Calculated properties

At the r2SCAN+U level, monoclinic AsFeO4 in P21/c shows a min. optical phonon freq. of 85 cm^-1. According to r2SCAN+U, BaNd2NiO5 in Immm has a crystal density of 7.00 g/cm^3 and an energy relative to competing phases of -9 meV/atom. At the Boltzmann equation in r2SCAN+U level, VSiO3 in C2/c (remark: without scattering by spins) shows a r2SCAN+U anisotropy ratio (max/min) of the lattice thermal conductivity at 300 K of 1.55, a lattice thermal conductivity along the least conductive direction at 300 K (r2SCAN+U) of 16.81 W m⁻¹ K⁻¹ and a Tr(κph)/3 at 300 K from the phonon Boltzmann equation at the r2SCAN+U level of 20.00 W m⁻¹ K⁻¹. According to HSE06, SrGa4Se7 in Pc has a theoretical band gap of 2.62 eV. At the r2SCAN level, Cd3MnTe4 in Pmm2 shows a magnetic moment per atom of 0.00 Bohr magnetons per atom. According to r2SCAN+rVV10, GeN4Sr4 in C2/c has a crystal density of 4.92 g/cm^3, an energy relative to competing phases of 24 meV/atom and an E_coh per atom of 4.28 eV atom⁻¹. At the DD-RSH-CAM with spin-orbit coupling level, YMoN2 in P-1 shows a theoretical band gap of 0.48 eV. At the r2SCAN+rVV10 level, CuCd2GaTe4 in I-4 (temperature: 300) shows a largest principal value of the r2SCAN BTE lattice thermal conductivity tensor at 300 K of 4.78 W m⁻¹ K⁻¹, an isotropic average of the lattice thermal conductivity tensor at 300 K without isotopic disorder (phonon Boltzmann equation, r2SCAN meta-GGA) of 4.68 W m⁻¹ K⁻¹, a r2SCAN BTE 4ph share of heat-carrying phonon scattering at T = 300 K of 21.0 %, a MFP below which phonons contribute 50% of κ_lat at 300 K (r²SCAN, BTE) of 157.2 nm, a κph,a (300 K, r2SCAN BTE) of 4.78 W m⁻¹ K⁻¹ and a κL along b at 300 K (r2SCAN, phonon BTE) of 4.78 W m⁻¹ K⁻¹.